First-principles data

Compound & Space group & Case & Method & Stiffness matrix element C44 [GPa] & Polycrystalline Poisson's ratio ν (Hill average) & Longitudinal wave velocity of the polycrystalline aggregate [km s⁻¹] & Polycrystalline transverse sound velocity [km s⁻¹] & Debye temperature (elastic) [K] \\
\hline
potassium phosphide (K₃P) & P6₃/mmc, no. 194 & with the lattice vectors of K₃As & PBE & 4.12 & 0.359 & 3.046 & 1.430 & 141.7 \\